Simulation summary

β-NaFeO2-type MgSiN2, (100) surface, film thickness 5.3 Å / GGA-PBE / average nearest-neighbor distance ⟨d_NN⟩: 1.755 Å / geometric slab thickness excluding atomic radii: 3.570 Å / minimum interatomic distance: 1.663 Å
BN, (10-10) film, ~9 Å thick, outermost B replaced by Al / GGA-PBEsol / average nearest-neighbor distance ⟨d_NN⟩: 1.569 Å / geometric thickness (center to center of the outermost atoms): 7.997 Å / substituent–host NN distance in the slab: 1.800 Å
β-NiAl, (101) surface, film thickness 12.2 Å / GGA-PBEsol / average nearest-neighbor distance ⟨d_NN⟩: 2.446 Å / geometric slab thickness excluding atomic radii: 10.29 Å / minimum interatomic distance: 2.386 Å
CdHgZn3S5 (R3m), (11-20) surface, film thickness 5.9 Å / GGA-PBEsol / average nearest-neighbor distance ⟨d_NN⟩: 2.312 Å / geometric slab thickness excluding atomic radii: 4.542 Å / minimum interatomic distance: 2.241 Å
In2GaPAs2 (Imm2), (010) surface, film thickness 4.2 Å / GGA-PBEsol / average nearest-neighbor distance ⟨d_NN⟩: 2.468 Å / geometric slab thickness excluding atomic radii: 3.615 Å / minimum interatomic distance: 2.386 Å
NaYAsBr (R3m), (11-20) surface, 4.1 Å film / LDA / average nearest-neighbor distance ⟨d_NN⟩: 2.719 Å / geometric slab thickness excluding atomic radii: 2.358 Å / minimum interatomic distance: 2.627 Å
ScVMnCo (P4mm), (110) surface, film thickness 8.3 Å / GGA-PBEsol (remark: doubtful) / average nearest-neighbor distance ⟨d_NN⟩: 2.372 Å / geometric slab thickness excluding atomic radii: 6.866 Å / minimum interatomic distance: 2.224 Å
RuSe2 (Pnnm), (100) surface, 7.4 Å film / GGA-PBE / average nearest-neighbor distance ⟨d_NN⟩: 2.411 Å / geometric slab thickness excluding atomic radii: 6.894 Å / minimum interatomic distance: 2.362 Å